Calculated properties

Within HSE06 hybrid DFT, a Fe dopant on a Ti site (Fe_Ti) in anatase titanium dioxide (I4₁/amd) (charge +1, spin 3/2, about D2d symmetry, nucleus: Ti with 6 O at 1.88 to 2.01 Å, 3.04 Å from the atom with the most spin, mean of 4 alike) (remark: hardly checked against measurements for such a metal; a lower, rearranged state exists) is found to have a ⁴⁷Ti principal hyperfine coupling constant (smallest in magnitude) of -0.92 MHz, an intermediate-magnitude principal value of the ⁴⁷Ti hyperfine tensor of -1.19 MHz, a principal value of A(⁴⁷Ti) with the largest magnitude of -1.85 MHz and a core contribution to A_iso(⁴⁷Ti) of 0.04 MHz.
Within r2SCAN+rVV10//rev-vdW-DF2, the reaction Ru(acac)2(CO)* → Ru(acac)2* + CO* on Ru(10-15) (acac: acetylacetonate) (remark: this method puts whole depositions too far uphill) is found to have a ΔE of reaction with adsorbates at infinite separation of -0.56 eV.
one magnesium atom on an unsupported hexagonal BN monolayer with a 21.8° tilt boundary of five- and seven-membered rings, with N-N bonds (where it lands from below) was studied in r2SCAN+rVV10 (remark: this method missed its lab check), where its z (mid-plane of the sheet = 0) equals -1.58 Å.
the H₃O⁺-promoted hydrolysis of the Si–N bond of the Si3N4 model cluster Si(NHSiH₃)(OH)₂-NHSiH₃ in water (3 further explicit waters, etchant at 1 mol/L, associative path) was studied in ωB97M-V/SMD//B3LYP-D4 (remark: this method missed its lab check; ωB97M-V's Si-N barriers are far below those from measured etch rates), where its Δ‡G at 25 °C (greatest increase from the reactants or any preceding local minimum) equals 46.5 kJ mol⁻¹, its log10 of the pseudo-first-order Eyring rate constant per bond in s⁻¹ at 25 °C and 1 mol/L etchant equals 4.7 and its log10 k_Eyring (second order, per bond, k in L mol⁻¹ s⁻¹, dilute limit, 25 °C) equals 4.7.